DFT results

low-cristobalite SiO₂(101) (single-silanol coverage: 4.9 nm⁻²), band of the C-O stretch of O bonded to C and Hf (mixed with the Si-O stretch of O bonded to Hf and Si; the lower in wavenumber of 2 such; one mode per cell) at the reacting site after the step O-HfCl3* + iPrOH → O-HfCl2(OiPr)* + HCl (earlier: HfCl4 binds at O-H and loses Cl as HCl), 1.6 nm² cell
functional: rev-vdW-DF2
remark: such values missed their lab check in r2SCAN+rVV10; the product may have lower forms
harmonic wavenumber: 1000 cm-1